Calculated properties

crystal & space group & case & method & remark & D(E) averaged from about 0.2 eV below to about 0.2 eV above E$_F$ [states/eV per atom] \\
\hline
cubic Li$_3$In & #225 & (110) facet, 7.0 Å slab & r2SCAN meta-GGA & doubtful & 0.396 \\